crystal  system  method  remark  initial-state In 1s binding energy relative to the average for indium in the defect-free film [eV]  In 1s BE shift (initial state only, same atom, defective minus pristine) [eV]
amorphous InGaZnO4 of low density (4.75 g/cm³)  In atom (bonded to 4 O; to 5 O without the defect; 2.53 Å from the defect) at an O vacancy holding one H (charge +1; as H on metal; the missing O was bonded to 1 In, 1 Ga and 2 Zn; nearest metals Zn at 1.7 Å, Zn at 1.9 Å, Ga at 2.2 Å, In at 2.5 Å and Zn at 3.1 Å)  r2SCAN  not checked against measurements; a learned potential made the glass; without the cell's charged background, about 0.2 eV higher per unit of positive charge; with the core hole its sign may differ  0.28  0.16